Calculated properties

crystal, system, theory, remark, quadrupole coupling C_Q of ¹¹⁵In [MHz], field-gradient asymmetry η
"InGaZnO₄ (amorphous, low density, 4.75 g/cm³)", "In atom (with a share of the trapped electrons; neighbours O at 2.10, 2.16, 2.18, 2.20 and 2.57 Å; nearest metal In at 3.04 Å; 1.93 Å from the defect) at an O vacancy (charge 0; the missing O was bonded to 3 In; nearest metals In at 1.8 Å, In at 1.9 Å, In at 2.3 Å, Ga at 3.2 Å and Zn at 3.6 Å)", HSE06 on r2SCAN geometries, "such values missed their lab check, which had only other elements; a learned potential made the glass", -182, 0.88